Crystal  Space group  Theory  Static dielectric constant κ
orthorhombic MgSe₂O₅  Pbcn, No. 60  r²SCAN  9
tetragonal MgCd₂ZnSe₄  I4̄, No. 82  r2SCAN and r2SCAN+rVV10  9
tetragonal ScGeNbO₆  P4₂nm, No. 102  r²SCAN  28
rhombohedral YAg₃S₃  R3̄, No. 148  r²SCAN  24